DFT results

DFT-PBEsol predicts that YMn2Cu [R3m] (on the lattice of YMn2Zn) (remark: doubtful) has a mean density of states in a window of roughly ±0.2 eV centred on EF of 0.693 states/eV per atom, a Fermi-surface average of vF of 1.832 10⁵ m/s, a spin polarization ratio near the Fermi energy of -11.50 % and a maximum atom-resolved spin moment of 1.485 Bohr magnetons.
BEEF-vdW predicts that scandium gallium oxide (Sc3GaO) [Pm-3m, No. 221] (cell parameters taken from Sc3FeO) has a mean density of states in a window of roughly ±0.2 eV centred on EF of 0.645 states/eV per atom.
HISS gives Nb2Ru intermetallic [P-3m1, No. 164] (under 8 GPa pressure) a mean density of states in a window of roughly ±0.2 eV centred on EF of 0.284 states/eV per atom.
DFT-PBEsol gives RbPBr6 [C2/m, No. 12] (cell parameters taken from RbPCl6) a mean density of states in a window of roughly ±0.2 eV centred on EF of 0.059 states/eV per atom.
WC gives L21 CeAu2In (remark: doubtful: the average over energy may be far from the value at the Fermi level itself, and can even change the other way) a mean density of states in a window of roughly ±0.2 eV centred on EF of 1.415 states/eV per atom.
AM05 predicts that molybdenum nitride (MoN) [P63/mmc, No. 194] (+0.75% uniaxial deformation along [0001]) has a mean density of states in a window of roughly ±0.2 eV centred on EF of 0.376 states/eV per atom, a strain energy per atom of 1.184 meV per atom and an applied uniaxial stress (σ > 0 for tension) of 5.485 GPa.
DFT-PBEsol predicts that zirconium vanadium boride (ZrV3B4) [Pmm2, No. 25] has a mean density of states in a window of roughly ±0.2 eV centred on EF of 0.323 states/eV per atom, a shear modulus (VRH average) of 192.8 GPa, a Hill-averaged Young's modulus of 458.1 GPa, a VRH Poisson's ratio of 0.188, a polycrystalline longitudinal elastic wave velocity vl of 9.161 km/s and a polycrystalline transverse sound velocity of 5.678 km/s.
r²SCAN-L gives NbPtAg4 intermetallic [F-43m, No. 216] (cell parameters taken from NbPtCu4) a mean density of states in a window of roughly ±0.2 eV centred on EF of 0.583 states/eV per atom.
DFT (r2SCAN) predicts that VTaC2 [R-3m] (on the lattice of HfTaC2) has a mean density of states in a window of roughly ±0.2 eV centred on EF of 0.496 states/eV per atom, a Fermi-surface average of vF of 4.103 10⁵ m/s, a direction-averaged ωp of 4.659 eV, an in-plane Drude plasma frequency of 5.006 eV, a Drude plasma energy ħω_p along the c axis of 3.875 eV and a direction-averaged ρλ of 10.58 10⁻¹⁶ Ω m².
HISS predicts that ZrNiCu4 intermetallic [F-43m, No. 216] has a mean density of states in a window of roughly ±0.2 eV centred on EF of 0.287 states/eV per atom.
DFT (r2SCAN) predicts that TaRuIrCo [Pmmm] has a mean density of states in a window of roughly ±0.2 eV centred on EF of 0.785 states/eV per atom, a Fermi-surface average of vF of 4.090 10⁵ m/s, a direction-averaged ωp of 5.525 eV and a direction-averaged ρλ of 7.883 10⁻¹⁶ Ω m².
rev-vdW-DF2 gives lanthanum palladium tin arsenide (La2Pd2SnAs) [P-6m2, No. 187] (cell parameters taken from La2Pd2GeAs) a mean density of states in a window of roughly ±0.2 eV centred on EF of 0.493 states/eV per atom.